[DD-PBE0 on HSE06 geometries] monoclinic HfO₂ (space group P2₁/c, No. 14), Nb_Hf-C_O complex, charge +2, spin 1/2, on the O site with 3 Hf at a mean 2.08 Å, about C1 symmetry, nucleus: C with 1 O at 1.40 Å, 1 Nb at 2.02 Å and 1 Hf at 2.30 Å, part of the defect and with the most spin: isotropic ¹³C hyperfine coupling a = 78.8 MHz, axial ¹³C hyperfine coupling b (A∥ = a + 2b) = 57.7 MHz, net spin on the atom (in its Voronoi cell) = 0.637 electrons
[rev-vdW-DF2] bare TiO₂(110) in the rutile structure, ordered monolayer of the thiol C6HF5S (R-SH → RS* + H*, R = pentafluorophenyl, H* on a surface anion), grafting density 3.49 molecules/nm², 2 per simulation cell (remark: this kind of calculation missed its lab check; sensitive to the slab's thickness; such changes were mostly too negative; not every molecule is bonded to the surface; protons moved, so the layer isn't quite the equation's product): change in work function on coating (the step in the vacuum level, with no band bending) = 0.69 eV
[r2SCAN with HSE06 band edges] ordered Mg₀.₁₂₅Zn₀.₈₇₅Se (space group F4̄3m, No. 216), Cᵢ center, ordered alloy, under the most favorable growth conditions for the defect, Δμ_C = 0 eV relative to the elemental phase (remark: a lower state may be missing; an unsure finite-size correction; not checked against measurements): formation energy with Fermi level at valence band top (charge +4) = 4.16 eV
[PBEsol] Ge(100)-2×1 saturated with one SH and one H per dimer (SH groups aligned on one side of the row), band of the S-H stretch of weakly hydrogen-bonded SH bonded to Ge (one mode per cell) at the reacting site after the step S-H* + SiMe3(NMe2) → S-SiMe3* + HNMe2, 1.3 nm² supercell (remark: the product may have lower forms): mean length of the stretching bonds = 1.379 Å